r2SCAN+rVV10 run on Y4SnPTe2 [P2/m] finished: elastic stiffness C44 = 57.6 GPa, elastic stiffness C55 = 55.7 GPa, elastic stiffness C66 = 45.7 GPa, elastic stiffness C15 = -19.0 GPa, elastic stiffness C25 = 19.9 GPa, elastic stiffness C35 = 0.7 GPa